Calculations on AlGa2Zn9 (#123) with r2SCAN yield a volume per atom of 15 A^3/atom.
Calculations on PdCsHCl6 (#2) with r2SCAN+rVV10 yield a volume per atom of 25 A^3/atom.
With r2SCAN+rVV10, we obtain for BaAl2Se4 (I422) a volume per atom of 28 A^3/atom.
With r2SCAN+rVV10, we obtain for K2TeI2Cl4 (#87) a volume per atom of 33 A^3/atom.
With r2SCAN, we obtain for Zn10ZrMg (#47) a volume per atom of 16 A^3/atom.
With r2SCAN+U+rVV10, we obtain for MnHAsO4·H2O (#4) a volume per atom of 11 A^3/atom.
With r2SCAN, we obtain for Rh4Zr3Ge2Si2 (#71) a volume per atom of 16 A^3/atom.
With r2SCAN, we obtain for Al2CuIr2CrV2 (#115) a volume per atom of 13 A^3/atom.